| Crystal | System | Functional | Remark | ¹¹⁵In quadrupolar coupling constant C_Q [MHz] |
|---|---|---|---|---|
| InGaZnO4 (amorphous, low density, 5.53 g/cm³) | In atom (bonded to 4 O; 3.47 Å from the defect) at an O vacancy holding one H (charge +1; as H on metal; the missing O was bonded to 1 In, 1 Ga and 1 Zn; nearest metals Zn at 1.9 Å, In at 2.1 Å, Ga at 2.7 Å, Zn at 3.4 Å and Zn at 3.4 Å) | LAK on r2SCAN geometries | such values missed their lab check, which had only other elements; a learned potential made the glass; includes a lasting rearrangement of the glass | 287 |